DFT results

formula & space group & system & method & result \\
\hline
AuBaMg & P-62m, No. 189 & under uniaxial strain of +1.5% in the [11-20] direction & SevenNet-0 (machine-learned potential) & mean atomic volume 30.2 Å³/atom \\
PdNiSi & P4/nmm & - & SevenNet-l3i5 (machine-learned potential) & mean atomic volume 12.9 Å³/atom \\
ScTaCoZn & P4mm & - & r2SCAN & density of states N(E) averaged over approximately E_F ± 0.2 eV 0.708 states/eV per atom; average v_F 2.628 10⁵ m/s \\
C3H9ClSn & P21/m & at 2 GPa & HSE06+D3 & cell length a 5.905 angstrom; b-axis lattice constant 7.516 angstrom; lattice parameter c 6.481 angstrom; D_calc 2.301 g cm⁻³; ⟨d_NN⟩ 1.255 angstrom; distance from hydrogen to the closest atom in its first coordination shell 1.085 angstrom \\
CoFeNi5 & Imm2, No. 44 & with the lattice vectors of FeNi5Pt & r2SCAN & net spin moment 1.20 μB per atom \\
CaNi5 & P6/mmm, No. 191 & with the lattice vectors of GdNi5 & PBEsol & density of states N(E) averaged over approximately E_F ± 0.2 eV 1.282 states/eV per atom; electron spin polarization in an energy window around E_F -39.55 %; largest single-site spin moment (m_max) 0.460 μB \\
GaPtTi4 & I422, No. 97 & biaxially strained by +2.4% in the (110) plane & r2SCAN & mean atomic volume 16.9 Å³/atom \\
LaNiO2 & P4/mmm, No. 123 & - & LDA & net spin moment 0.03 μB per atom \\